Computed values

Crystal  Symmetry  Theory  Remark  Mixing enthalpy with respect to Fm-3m CdO and Fm-3m CaO [meV atom⁻¹]
CdCaO2  P4/mmm, #123  DFT-LDA  doubtful: it includes the strain energy of another functional's geometry  -18.89